{"compound": "Zr3MoCo2Cu2", "space_group": "P4mm", "method": "OFR2", "calculated bandgap energy [eV]": 0.0}